{"formula": "InAs", "sg": "F-43m", "case": "90° Shockley partial dislocation, Burgers vector 1/6⟨112⟩, line along ⟨110⟩, glide plane (111), core structure: glide set, with the double-period reconstruction, dipole array with cores 21 Å apart", "xc": "r2SCAN meta-GGA", "remark": "not checked against measurements", "minimum In-As bond length at the In core [Å]": 2.60, "maximum In–As bond length at the In core [Å]": 2.78, "homonuclear In-In bond length, In core [Å]": 2.81}